Computed values

Compound, Symmetry, System, Functional, Remark, Result
B2BrI5, Pm, -, optB88-vdW, -, cell volume per atom 34 Å³ per atom
AgCuHgSnS4, I-4, +1.5% biaxial strain in the (100) plane, HSE06, -, theoretical lowest direct band-gap energy E_dir 0.789 eV; strain energy 1.787 meV per atom; average in-plane stress (tensile positive) 0.835 GPa
BaZnSi3, I-4m2, -, HSE06, without LO-TO splitting, ω_max(Γ) 365 cm⁻¹
Li2SrPbP2, P-3m1, -, SevenNet-l3i5 (machine-learned potential), -, elastic stiffness c44 28.82 GPa; ν_H 0.251; longitudinal wave speed c_L in a polycrystal 4.168 km s⁻¹; isotropic aggregate V_S 2.403 km s⁻¹; Debye temperature from elastic constants 287.1 K